Compound & Symmetry & Functional & Cell volume per atom [Å^3/atom] \\
\hline
WFe$_{6}$O$_{12}$ & R-3 & DFT-HSE06 & 10.2 \\
CoGaB & I4/mmm & DFT-r2SCAN & 10.4 \\